Simulation summary

r2SCAN+rVV10 predicts that an unsupported (111) nanosheet comprising 5 cationic layers of m-Hf0.5Zr0.5O2 (P21/c) (Hf and Zr in alternate planes, with 4 HF taken up on each face per 49 Å² cell) (remark: not checked against measurements; sensitive to the arrangement of H) has an average metal–oxygen bond distance for O bonded to 4 cations on the side with the higher vacuum level of 2.19 Å, an average Bader charge of O bonded to 4 cations at the surface with the higher vacuum level of -1.35 e, a mean bond length of OH with 2 nearest-neighbour cations at the face of higher vacuum energy of 2.12 Å, a mean q_Bader of OH bound to 2 cations (face with higher E_vac) of -0.64 e, a mean bond length of OH with 3 nearest-neighbour cations at the face of higher vacuum energy of 2.24 Å and a mean q_Bader of OH bound to 3 cations (face with higher E_vac) of -0.67 e.
r2SCAN+rVV10 gives an unsupported (111) nanosheet comprising 5 cationic layers of m-ZrO2 (P21/c) (with 4 HF taken up on each face per 49 Å² cell) (remark: not checked against measurements) a mean bond length of surface oxygen with 4 cation neighbours of 2.20 Å, an average Bader charge of surface O_4c of -1.35 e, an average bond length d_avg between surface OH and its 2 coordinating cations of 2.14 Å, a ⟨q_Bader⟩ of μ_2-OH at the surface of -0.65 e, an average bond length d_avg between surface OH and its 3 coordinating cations of 2.27 Å and a ⟨q_Bader⟩ of μ_3-OH at the surface of -0.68 e.